Simulation summary

At the HSE12s level, AlTi4C2S (space group P-6m2, No. 187) shows a second-order elastic constant C33 of 345.8 GPa, a second-order elastic constant C44 of 149.3 GPa, a ν_VRH of 0.172, a longitudinal wave velocity of the polycrystalline aggregate of 9.170 km/s, a transverse acoustic velocity v_T in polycrystalline form of 5.773 km/s and a θ_D from elastic constants of 806.5 K.
At the HSE06 level, ZnCoBa2N (space group P4/mmm, No. 123) shows a second-order elastic constant C33 of 234.9 GPa, a second-order elastic constant C44 of 20.06 GPa, a ν_VRH of 0.283, a longitudinal wave velocity of the polycrystalline aggregate of 3.986 km/s, a transverse acoustic velocity v_T in polycrystalline form of 2.192 km/s and a θ_D from elastic constants of 253.4 K.
According to PBEsol, NaLiGeF6 (space group P312, No. 149) has a second-order elastic constant C33 of 43.44 GPa, a second-order elastic constant C44 of 16.83 GPa, a ν_VRH of 0.266, a longitudinal wave velocity of the polycrystalline aggregate of 4.240 km/s, a transverse acoustic velocity v_T in polycrystalline form of 2.394 km/s and a θ_D from elastic constants of 344.4 K.
According to PBEsol, Ti2WC2Si (space group P63mc) has a second-order elastic constant C33 of 378.0 GPa, a second-order elastic constant C44 of 190.2 GPa, a ν_VRH of 0.245, a longitudinal wave velocity of the polycrystalline aggregate of 7.276 km/s, a transverse acoustic velocity v_T in polycrystalline form of 4.228 km/s and a θ_D from elastic constants of 616.3 K.
According to PBEsol, GaAgV (space group P4/nmm, No. 129) has a second-order elastic constant C33 of 179.4 GPa, a second-order elastic constant C44 of 71.64 GPa, an orientationally averaged unscreened plasma frequency of 4.440 eV, a bare in-plane plasma frequency ω_p,ab of 5.325 eV, a c-axis Drude plasma frequency of 1.557 eV and a direction-averaged ρλ of 13.58 10⁻¹⁶ Ω m².
At the PBEsol level, ZnMg4Se5 (space group R3m, No. 160) shows a second-order elastic constant C33 of 85.10 GPa, a second-order elastic constant C44 of 13.60 GPa, a ν_VRH of 0.351, a longitudinal wave velocity of the polycrystalline aggregate of 4.449 km/s, a transverse acoustic velocity v_T in polycrystalline form of 2.131 km/s and a θ_D from elastic constants of 242.8 K.
According to PBEsol, Pd3WTi4 (space group P4/mmm, No. 123) has a second-order elastic constant C33 of 227.1 GPa, a second-order elastic constant C44 of 54.78 GPa, a ν_VRH of 0.391, a longitudinal wave velocity of the polycrystalline aggregate of 5.007 km/s, a transverse acoustic velocity v_T in polycrystalline form of 2.122 km/s and a θ_D from elastic constants of 287.5 K.
At the PBEsol level, Ti2CuPdGa2 (space group P-6m2) shows a second-order elastic constant C33 of 208.3 GPa, a second-order elastic constant C44 of 53.16 GPa, an orientationally averaged unscreened plasma frequency of 4.523 eV, a bare in-plane plasma frequency ω_p,ab of 2.722 eV, a c-axis Drude plasma frequency of 6.824 eV and a direction-averaged ρλ of 9.387 10⁻¹⁶ Ω m².